Simulation summary

When a Si vacancy near the interface of Si4O5N2 on Si(001) (1.0 Å into the Si from interface 1, at a site bonded to 1 O + 3 Si) is calculated with TASK (remark: one site in one model; shallow levels aren't counted), the stable charge with the Fermi level at the VBM of Si is 1 e and the stable charge with the Fermi level at the CBM of Si is 0.00 e.
When a complex of Ca on the Al site and a vacancy on the N sublattice in AlN (most stable configuration of each charge state) is calculated with DD-r2SCAN (remark: not checked against measurements), the relaxation volume (charge 0) is 8.8 Å³, the slope of the formation energy with tensile biaxial strain in the (001) plane (charge 0) is -235 meV/%, the slope of the formation energy with tensile strain under uniaxial stress along [100] (charge 0, minimum over orientations) is -99 meV/% and the slope of the formation energy with tensile strain under uniaxial stress along [100] (charge 0, maximum over orientations) is -52 meV/%.
When the aqueous oxidation of the Si-H bond of Si(SiH3)3-H (a cluster model of silicon) by HO2⁻ (2 further explicit waters, etchant at 1 mol/L, multistep oxidation) is calculated with PBE0-D3(BJ)/SMD//B3LYP-D4 (remark: this method missed its lab check), the Gibbs energy of the reactant complex relative to the separated reactants (25 °C) is 34.9 kJ/mol, the Gibbs energy of the first transition state relative to the separated reactants (Si-O forms, 25 °C) is 40.7 kJ/mol, the Gibbs energy of the intermediate relative to the separated reactants (adduct, 25 °C) is 34.8 kJ/mol, the Gibbs energy of the second transition state relative to the separated reactants (H-O forms, Si-H breaks, O-O breaks and H transfer, 25 °C) is 81.4 kJ/mol and the Gibbs energy of the product complex relative to the separated reactants (25 °C) is -401.1 kJ/mol.
When a freestanding nanowire (growth direction [110], diameter 1.16 nm) of cubic AuAl₂ (Fm3̄m) (25 atoms per unit cell, composition Al₁₆Au₉, T = 300 K, transport along the wire axis) is calculated with PBEsol + non-self-consistent spin-orbit coupling on rescaled r2SCAN geometries (remark: not checked against measurements), the ballistic conductance is 5.43 G₀, the ballistic conductance per cross-sectional area is 0.397 ×10¹⁵ S/m², the ratio to the bulk's ballistic conductance per area is 0.596 and the ratio to the bulk's conductivity (at the same constant relaxation time) is 0.282.
We ran optB86b-vdW on r2SCAN geometries on Y on Ta's site in TaSi2 (P6222) (remark: not checked against measurements) and found that its solution energy (against bulk Y and bulk Ta) is 1.18 eV.
We ran one-shot HSE06 on r2SCAN+rVV10 orbitals and geometries on a substrate-free Hf₀.₅Zr₀.₅O₂ film 8 cation layers thick, cut parallel to the (001) plane of the tetragonal P42/nmc crystal (alternating Hf/Zr planes, 2 F substituting for each of 2 O per 26 Å² per side, indexed to a 3.6 × 3.6 × 5.2 Å cell) (remark: this method missed its lab check; it may have no barrier to the lower form; only metastable; the k-mesh can miss a band edge) and found that its ionisation energy (from the bulk band edge, face with the higher vacuum level) is 9.51 eV and its ionisation energy (from the bulk band edge, face with the lower vacuum level) is 9.47 eV.
We ran B3LYP-D4/C-PCM on the third transition state in the aqueous cleavage of the Si-H bond of Si(SiH3)2F-H (a cluster model of silicon) by NH2O⁻ (3 further explicit waters, etchant at 1 mol/L, associative path; at this point: Si-H breaks and H transfer) and found that its Si-H distance (bond to the leaving group) is 1.878 Å and its magnitude of the imaginary frequency is 960 cm-1.
When the gas-phase ion-pair formation e⁻ + ScCl3(NMe3) → ScCl2(NMe3)⁺ + Cl⁻ + e⁻ is calculated with PBE0-D3(BJ)//ωB97X-D3(BJ) (remark: not checked against measurements), the thermochemical threshold energy at 0 K is 7.66 eV.
We ran r²SCAN on a Ga atom (bonded to 5 O; 3.16 Å from the defect) at an O vacancy with one H 2.3 Å away (charge -1; as H on metal; the missing O was bonded to 3 In and 1 Ga; the metals nearest to the vacant site are In at 1.9 Å, In at 1.9 Å, Ga at 2.1 Å, In at 2.6 Å and Ga at 3.6 Å) in InGaZnO₄ in the amorphous phase (remark: such values missed their lab check; a learned potential made the glass; it may ionize in a larger cell; metals trap two of the electrons, and in HSE06 such forms are almost never as stable as charge +1) and found that its quadrupole coupling C_Q of ⁷¹Ga is -21.5 MHz and its field-gradient asymmetry η is 0.47.
When O-site N near the a-Al₂O₃/a-InGaZnO₄ interface (layer: amorphous Al₂O₃, distance from interface 2: 1.4 Å, bonded atoms: 3 Al) is calculated with HSE (remark: one site in one model; a metastable level; includes a wider rearrangement of the stack; not converged with the cell's size; this method missed its lab check; includes rebonding), the mass-weighted displacement ΔQ between the charge states (+3/+2) is 19.7 amu^½ Å.
When a complex of Hf on the Al site and La on the Al site in alpha-Al₂O₃ (R3̄c) (charge +2, spin 1/2, about C1 symmetry, nucleus: O with 4 Al at 1.88 to 2.23 Å and 1 O at 2.08 Å, with the most spin) is calculated with PBEsol on HSE06 geometries, the isotropic ¹⁷O hyperfine coupling a is -33.7 MHz, the axial ¹⁷O hyperfine coupling b (A∥ = a + 2b) is -64.0 MHz, the quadrupole coupling eQVzz/h of ¹⁷O is -5.53 MHz and the net spin on the atom (in its Voronoi cell) is 0.398 electrons.
When Si₃Ge (space group P-4m2) in which Be replaces 2.08% of the Si atoms (7.5×10²⁰ cm⁻³) (ordered alloy, neutral dopants (periodic supercell), site neighbored by 2 Si and 2 Ge, pristine r2SCAN lattice, site symmetry mm2, spin-orbit coupling excluded) is calculated with r²SCAN (remark: not checked against measurements; another form is close in energy, and other methods may prefer it), the number of free holes per dopant is 2.
When a single S adatom on Rh(111) is calculated with GGA-PBEsol (remark: not checked against measurements), the adsorption energy from the free atom (negative if bound) is -6.028 eV.
When a Ga vacancy near the interface of pseudomorphic Al0.25Ga0.75N on GaN(0001) (6.1 Å into the Al0.25Ga0.75N from interface 2, the N face, (000-1), of GaN against Al0.25Ga0.75N, at a site bonded to 4 N, Fermi level at the VBM of GaN, against α-Ga) is calculated with HSE (remark: one site in one model; the defect moves or rebonds away from this site; includes a wider rearrangement of the stack; a hybrid's energy for a metal is a doubtful reference; not checked against measurements), the formation energy (charge +2) is 6.69 eV.
When the product complex of the gas-phase ligand exchange SiHI2CH3 + Al(CH3)3 → SiI2(CH3)2 + AlH(CH3)2 (singlet) is calculated with PW6B95-D3(BJ)//ωB97X-D3(BJ) (remark: not checked against measurements), the enthalpy at 298 K relative to the separated reactants is -51.8 kJ/mol.
When interstitial H near the SiO₂/GaN(11̄00) interface (host a-SiO₂, depth from interface 2: 2.9 Å, bonded neighbors: 1 O at q = +1, 2 Ga at q = -1) is calculated with HSE (remark: one site in one model), the net spin moment (charge state 0) is 1 μB, the intrinsic atomic orbital (IAO) charge of the H atom (charge state 0) is 0.01 e and the largest Hirshfeld spin of one atom, on H (charge state 0) is 0.88 μB.
We ran LAK on r2SCAN geometries on a Zn atom (bonded to 4 O; 3.97 Å from the defect) at an O vacancy holding one H (charge +1; as H on metal; the missing O was bonded to 2 In and 2 Zn; nearest metals Zn at 1.9 Å, Zn at 1.9 Å, In at 2.1 Å, In at 2.5 Å and Zn at 3.7 Å) in a-InGaZnO (In:Ga:Zn = 3:1:1) (remark: such values missed their lab check; a learned potential made the glass) and found that its quadrupole coupling C_Q of ⁶⁷Zn is 19.2 MHz.
We ran PBEsol ΔSCF on r2SCAN+rVV10 geometries on a C atom (in C4H10O3P; bonded to 3 H and C) of reacted BuPO3H2 (split into C4H10O3P (on Mo) and H (on O)) on Mo(110)-(2×1)-O (θ = 1/2, 3-fold hollow sites) (surface coverage 0.55 nm⁻²) (remark: not checked against measurements; other products may be lower; the hole is probably overscreened in this small cell) and found that its core-level C 1s binding-energy shift (relative to C bonded to 3 H and C in gaseous BuPO3H2, after adding the adsorbate-free surface's work function) is -0.45 eV.
We ran ωB97M-V//ωB97X-D3(BJ) on the gas-phase ligand exchange HfH3F + BH3 → HfH4 + BH2F (remark: not checked against measurements) and found that its reaction enthalpy at 298 K is 103.2 kJ/mol, its Gibbs energy of reaction at 100 °C and 1 bar is 103.3 kJ/mol, its Gibbs energy of reaction at 200 °C and 1 bar is 103.4 kJ/mol, its Gibbs energy of reaction at 300 °C and 1 bar is 103.6 kJ/mol and its Gibbs energy of reaction at 400 °C and 1 bar is 103.8 kJ/mol.
We ran HISS on Sn on the Y site in cubic Y₂O₃ (Y site in a shell of 6 O, mean radius 2.28 Å, charge states +1 and 0 with net moments of 0 μB and 1 μB respectively) (remark: one charge is never the lowest (negative U); such values missed their lab check) and found that its relaxation energy (charge +1, from the geometry of charge 0) is 1.73 eV, its Huang Rhys factor (charge +1, from the geometry of charge 0) is 29, its effective phonon energy (charge +1, along the +1/0 configuration coordinate) is 58 meV and its effective phonon energy (charge 0, along the +1/0 configuration coordinate) is 45 meV.
We ran HSE06 on r2SCAN geometries on zinc-blende SiC (3C, F-43m) with 3.12% Cd substitution on the Si sublattice (1.5×10²¹ dopants/cm³) (periodically repeated neutral dopants, lattice constants fixed at the undoped r2SCAN values, no SOC) (remark: not checked against measurements; one dopant per cell can't show mixed charge states) and found that its number of free carriers per dopant in the host's bands is 0.00.
When Ga on Si's site next to Pt on Si's site in diamond cubic Si (Fd-3m) (in its lowest form at each charge) is calculated with HSE, the lowest principal value of the elastic dipole (positive if it expands the crystal) (charge 0) is -2.3 eV, the middle principal value of the elastic dipole (positive if it expands the crystal) (charge 0) is -0.8 eV and the highest principal value of the elastic dipole (positive if it expands the crystal) (charge 0) is 7.4 eV.
When an O vacancy near the interface of amorphous HfO2 on monolayer MoS2 (6.1 Å into the amorphous HfO2 from interface 1, total charge +2, reaction: H in the O vacancy + H on a nearby anion → the vacancy + H2) is calculated with HSE06+D3(BJ) + transition-state theory with a kT/h prefactor (remark: one path at one site in one model; the reactants have a lower arrangement; not checked against measurements), the log10 of the zero-point-corrected forward rate per second (at 125 °C) is 8.9 and the log10 of the zero-point-corrected forward rate per second (at 400 °C) is 10.8.
When Bi diffusing by the vacancy mechanism in cubic TaC (Fm3̄m) (substitutional on the Ta site, paired with a Ta vacancy, chemical potentials limited by the elemental phases or spontaneous vacancy formation, competing compounds neglected) is calculated with r²SCAN (remark: this method missed its lab check; a saddle isn't fully relaxed; diffusion in real samples may be far faster), the activation energy of diffusion with equilibrium vacancies (Ta-rich) is 7.42 eV and the activation energy of diffusion with equilibrium vacancies (C-rich) is 6.79 eV.